Computed values

In2PbCl2Br2 (space group C2/m) was studied in SCAN+rVV10, where its ΔE_f equals -1.03 eV per atom.

tetragonal oxygen (space group P42/mnm, no. 136) (P = 4.5 GPa) was studied in HSE06+D3, where its calculated electronic band gap equals 2.93 eV.

tetragonal Co1 Fe1 Si2 Sr1 (space group I-4m2, no. 119) (ε_biax = +2.25% in the (001) plane) was studied in MS-B86bl, where its V/N equals 17.3 A^3/atom.

tetragonal Al6 As5 P1 (space group P-4m2, no. 115) (P = 3 GPa) was studied in r2SCAN, where its lattice constant a equals 3.944 Å, its cell parameter along the c axis equals 16.72 Å, its mass per unit volume equals 3.624 g/cm3, its mean nearest-neighbour distance equals 2.410 Å, its shortest As–X distance (X in the first shell) equals 2.423 Å and its longest As bond length in the first coordination shell equals 2.424 Å.

tetragonal Ga8 N1 P7 (space group P-4m2, no. 115) was studied in evGW0@r2SCAN, where its calculated smallest direct gap equals 1.381 eV.

monoclinic barium carbonate was studied in r2SCAN, where its mean bond length at the Ba site for 12-fold coordination equals 2.912 Å.

hexagonal Cu4 Si2 Ti3 (space group P-62m, no. 189) (with the lattice vectors of Ti3Cu4Ge2) was studied in PBEsol, where its electronic density of states near the Fermi level (within about 0.2 eV) equals 0.501 states/eV per atom.

rhombohedral As7 N1 Sn4 (space group R3, no. 146) was studied in PET-OMat-S (machine-learned potential) (remark: doubtful: the cell is unstable against strain in DFT), where its C11 equals 66.52 GPa, its C12 equals 41.70 GPa, its C13 equals 29.73 GPa, its C33 equals 83.91 GPa and its C44 equals 1.53 GPa.

trigonal Ga3 Ge3 S2 Sb3 Se1 (space group P31m, no. 157) was studied in rVV10, where its lowest ω_opt(Γ) (< 0 if imaginary) equals 50.92 cm⁻¹.

Within MACE-MPA-0 (machine-learned potential), rhombohedral Pb3 S2 Se2 Sn1 (space group R-3m, no. 166) (remark: without LO-TO splitting) is found to have a highest-frequency Γ mode without LO–TO splitting of 226 cm⁻¹.

tetragonal Fe1 Sn4 (space group I4/mmm, no. 139) was studied in LDA+SOC, where its calculated electronic band gap equals 0.00 eV.

Within HSE06+D3(BJ), monoclinic Pt1 S4 Se2 Sn2 (space group C2/m, no. 12) is found to have a calculated electronic band gap of 0.82 eV.